Simulation summary

- CaCd15O16 (Im-3m): HSE06 density 7.87 g cm⁻³, formation energy with respect to competing phases 0 meV atom⁻¹
- Ba2SrTeO6 (Fm-3m): r2SCAN density 6.11 g cm⁻³, formation energy with respect to competing phases 8 meV atom⁻¹, cohesive energy per atom 5.07 eV atom⁻¹